Calculated properties

Compound & Symmetry & Theory & % change in a per 1% change in cell volume & Percent change in lattice parameter b per 1% change in volume & Linear strain along c (%) per 1% increase in volume \\
\hline
ScSbTe$_{3}$ & Pnma, No. 62 & r2SCAN+rVV10 & 0.27 & 0.19 & 0.54 \\